Calculated properties

When KTiF2Cl2 in P4/mmm is calculated with PET-OMat-S (machine-learned potential), the elastic stiffness constant C$_{44}$ is 11.00 GPa, the ν$_{VRH}$ is 0.287, the longitudinal wave speed c$_{L}$ in a polycrystal is 5.460 km s⁻¹, the polycrystalline transverse sound velocity is 2.982 km s⁻¹ and the Debye temperature Θ$_{D}$ from the average sound velocity is 354.9 K.